DFT results

Al3Sc (space group Pm-3m, #221), freestanding 0.72-nm-thick (110)-oriented thin film, 5 atomic layers, Al-terminated on both sides, ordered H adlayer of 4.2 atoms/nm² on the top surface by PBEsol on rescaled r²SCAN geometries (remark: not checked against measurements) => adsorption energy per H atom relative to ½ H2 (negative = bound, no ZPE) -0.37 eV
Ir (space group Fm-3m, #225), freestanding 1.11-nm-thick (111)-oriented thin film, 5 atomic planes, ordered array of 7.8 H adatoms per nm² on the upper surface by r²SCAN (remark: not checked against measurements) => adsorption energy per H atom relative to ½ H2 (negative = bound, no ZPE) -0.55 eV
RuAl (space group Pm-3m, #221), freestanding 0.75-nm-thick (100)-oriented thin film, 5 atomic layers, Al-terminated on both sides, ordered H adlayer of 5.6 atoms/nm² on the top surface by r²SCAN (remark: not checked against measurements) => adsorption energy per H atom relative to ½ H2 (negative = bound, no ZPE) -0.03 eV
CoSi2 (space group Fm-3m, #225), freestanding 1.24-nm-thick (100)-oriented thin film, 9 atomic layers, Si-terminated on both sides, ordered H adlayer of 7.1 atoms/nm² on the top surface by PBEsol on rescaled r²SCAN geometries (remark: not checked against measurements) => adsorption energy per H atom relative to ½ H2 (negative = bound, no ZPE) -0.62 eV